First-principles data

HfZrO4 (space group Pc), Mg on Hf's site next to Sr on Hf's site, polar orthorhombic phase, Hf and Zr in alternate (001) planes, charge 0 | r²SCAN | Bader charge of O (one atom 3.2 Å from the defect's centre): -1.33 e | Bader charge of O (one atom 3.3 Å from the defect's centre): -1.36 e | Bader charge of O (one atom 3.7 Å from the defect's centre): -1.38 e | Bader charge of O (mean over 2 atoms 3.8 Å from the defect's centre, the lower in value of 2 sorts there): -1.35 e | Bader charge of O (one atom 3.8 Å from the defect's centre, the higher in value of 2 sorts there): -0.76 e | Bader charge of O (one atom 4.1 Å from the defect's centre): -1.32 e
amorphous HfO<sub>2</sub> surface with F at an areal density of 6.7 atoms/nm², surface O atom (bonded to 3 Hf, and to Cl of the adsorbate; 2.6 Å below the adsorbate-free surface's top heavy atom) beside intact adsorbed ClF3, coverage 0.84 × 10¹⁴ cm⁻² | r2SCAN on r2SCAN+rVV10 geometries (remark: one small patch, and a learned potential made the glass; the surface is metastable, as it has a lower form; partly dissociated, with a bond stretched by over 18%; at best metastable, as a reacted form is lower) | Bader charge of O (ground state): -1.16 e | Bader charge of O (with the core hole, counting its charge): -0.76 e
hydroxylated h-La<sub>2</sub>O<sub>3</sub>(0001) with 10.0 OH nm⁻², surface O atom (bonded to H and 2 La, and to Ti of the adsorbate; level with the adsorbate-free surface's top heavy atom; one of 2 alike) beside the adsorbed product of the step O-H* + TiCl4 → O-TiCl3* + HCl, coverage 0.83 × 10¹⁴ cm⁻² | r2SCAN on r2SCAN+rVV10 geometries (remark: one of several forms of this termination; the surface is metastable, as it has a lower form; the product may have lower forms; a little less sure, as it converged slowly) | Bader charge of O (with the core hole, counting its charge): -0.83 e